Simulation summary

compound	space group	case	theory	remark	total energy with respect to the R-3m configuration with 25% unlike-atom pairs [meV per atom]
ScAlN2	R-3m, #166	ordered R-3m structure with 38% unlike-atom pairs	LDA	doubtful: it includes the strain energy of another functional's geometry	0.262
MgZnO2	R-3m, #166	ordered R-3m structure with 50% unlike-atom pairs	revTPSS	doubtful: it includes the strain energy of another functional's geometry	-1.173